Simulation summary

anatase TiO2 with 1 Y for Ti and 1 Sb for Ti in 16 formula units (lowest arrangement found, stress-free, space group C2, the ideal anatase cell's axes a ≤ b) was studied in DFT-LDA (remark: not checked against measurements; includes local shifts around the defects), where its average polar shift of Ti in the a direction equals 0.006 angstrom, its polar displacement parallel to b averaged over titanium sites equals 0.006 angstrom and its mean Ti polar displacement along the c axis equals 0.000 angstrom.

Within r²SCAN+rVV10, the anatase polymorph of TiO₂ with substitution of 1 Ti by Dy and 1 O by F in every 16 formula units (zero-stress geometry in Pm, lowest-energy atomic arrangement found, directions of the perfect anatase cell, taking a ≤ b) (remark: not checked against measurements; functionals give different space groups; includes local shifts around the defects) is found to have an average polar shift of Ti in the a direction of 0.000 angstrom, a polar displacement parallel to b averaged over titanium sites of 0.007 angstrom and a mean Ti polar displacement along the c axis of 0.021 angstrom.